[LAK on r2SCAN geometries] amorphous Ga-Zn mixed oxide with a molar Ga-to-Zn ratio of 1:2, O atom (bonded to 2 Ga and 1 Zn; 2.84 Å from the defect) at an O vacancy holding one H (charge -1; as H on metal; the missing O was bonded to 2 Ga and 2 Zn; nearest metals Ga at 1.8 Å, Zn at 2.6 Å, Zn at 2.8 Å, Zn at 3.3 Å and Zn at 3.4 Å) (remark: such values missed their lab check; a learned potential made the glass; metals trap two of the electrons, and in HSE06 such forms are almost never as stable as charge +1; includes a lasting rearrangement of the glass): ¹⁷O C_Q = 4.65 MHz
[LAK on r2SCAN geometries] a-InGaZnO4, O atom (bonded to 1 In, 2 Ga and 1 Zn; 3.54 Å from the defect) at interstitial H (charge +1; as a hydroxyl; nearest metals Ga at 2.3 Å, Ga at 2.4 Å, Zn at 2.6 Å, Zn at 2.6 Å and Ga at 2.9 Å) (remark: such values missed their lab check; a learned potential made the glass): ¹⁷O C_Q = -3.35 MHz
[HSE06 on r2SCAN geometries] amorphous In-Ga-Zn-O (In:Ga:Zn = 4:2:3), O atom (bonded to 2 In, 1 Ga and 1 Zn; 2.83 Å from the defect) at an O vacancy (charge +2; the missing O was bonded to 4 In; nearest metals In at 2.3 Å, In at 2.3 Å, In at 2.6 Å, In at 2.6 Å and In at 3.3 Å) (remark: such values missed their lab check; a learned potential made the glass; the sign means little, as η is near 1): ¹⁷O C_Q = -3.16 MHz
[r2SCAN with semicore states] amorphous In-Ga-Zn-O (In:Ga:Zn = 3:1:2), O atom (bonded to 3 In and 1 Ga at 1.93 to 2.58 Å), sample 6, generated by quenching, no defect introduced (remark: such values missed their lab check; a learned potential made the glass; the sign means little, as η is near 1): ¹⁷O C_Q = -2.64 MHz
[HSE06 on r2SCAN geometries] amorphous In-Ga-Zn-O (In:Ga:Zn = 1:1:4), O atom (bonded to 1 Ga and 3 Zn; 2.43 Å from the defect) at an O vacancy holding one H (charge -1; as H on metal; the missing O was bonded to 1 In and 3 Zn; nearest metals Ga at 1.5 Å, In at 1.8 Å, Zn at 2.5 Å, Zn at 2.6 Å and Zn at 3.3 Å) (remark: such values missed their lab check; a learned potential made the glass; metals trap two of the electrons, and in HSE06 such forms are almost never as stable as charge +1): ¹⁷O C_Q = 1.31 MHz
[LAK on r2SCAN geometries] amorphous In-Ga-Zn-O (In:Ga:Zn = 1:1:2), O atom (bonded to 1 In, 1 Ga and 2 Zn at 1.94 to 2.18 Å), sample 3, generated by quenching, no defect introduced (remark: such values missed their lab check; a learned potential made the glass): ¹⁷O C_Q = 0.96 MHz
[HSE06 on r2SCAN geometries] amorphous In-Ga-Zn-O (In:Ga:Zn = 1:3:2), O atom (bonded to 2 Ga and 1 Zn; 2.83 Å from the defect) at interstitial H (charge -1; as H on metal; nearest metals Ga at 1.6 Å, Ga at 2.4 Å, Zn at 2.4 Å, Ga at 2.8 Å and Zn at 2.9 Å) (remark: such values missed their lab check; a learned potential made the glass; usually not the lowest form at this charge; includes a lasting rearrangement of the glass): ¹⁷O C_Q = 4.41 MHz
[r2SCAN] a-Ga2O3, O atom (bonded to 3 Ga; 3.44 Å from the defect) at an O vacancy holding one H (charge +1; as H on metal; the missing O was bonded to 3 Ga; nearest metals Ga at 1.7 Å, Ga at 1.8 Å, Ga at 2.4 Å, Ga at 3.0 Å and Ga at 3.1 Å) (remark: such values missed their lab check; a learned potential made the glass; includes a lasting rearrangement of the glass): ¹⁷O C_Q = 3.63 MHz, η_Q = 0.14